Calculated properties

## CaZr2Pd9 [P4/mmm, tetragonal], neutral vacancy on the Pd sublattice (VPd) (site 3 of 4), 24 atoms per supercell, pure elements as reference
DFT-PBEsol results
defect formation energy: 2.23 eV

## TiPtAuCu [I-4m2, tetragonal], neutral vacancy on the Au sublattice (VAu), 32 atoms per supercell, pure elements as reference
DFT-r2SCAN results
defect formation energy: 1.39 eV

## Co6AlGe [P4/mmm, tetragonal], neutral vacancy on the Co sublattice (VCo) (site 3 of 3), 32 atoms per supercell, pure elements as reference
SevenNet-0 (machine-learned potential) results
defect formation energy: 0.90 eV

## La2PdAgGe2 [P-6m2], neutral N interstitial, 24-atom cell, from the pure elements
optB88-vdW results
remark: doubtful: it includes the strain energy of another functional's geometry
defect formation energy: -1.03 eV

## V2MoSi [Ama2, orthorhombic], neutral vacancy on the Mo sublattice (v_{Mo}), 32 atoms per supercell, pure elements as reference
DFT-PBEsol results
defect formation energy: 3.15 eV

## BaCaN4 [C2, monoclinic], neutral Ca self-interstitial (Ca_{i}), 24 atoms per supercell, pure elements as reference
DFT (LDA) results
remark: doubtful: it includes the strain energy of another functional's geometry
defect formation energy: 1.02 eV

## ZrMo2Se4Te2, neutral vacancy on the Mo sublattice (VMo) (next to 5 Se and 1 Te) in a sheet, 27 atoms per supercell, pure elements as reference
DFT-r2SCAN results
remark: doubtful: it includes the strain energy of another functional's geometry
defect formation energy: 4.39 eV

## Sr3Au9Ag2 [C2/m, monoclinic], neutral Ag-on-Au antisite (AgAu) (8-fold site), 28 atoms per supercell, pure elements as reference
MS-B86bl results
remark: doubtful: it includes the strain energy of another functional's geometry
defect formation energy: 0.32 eV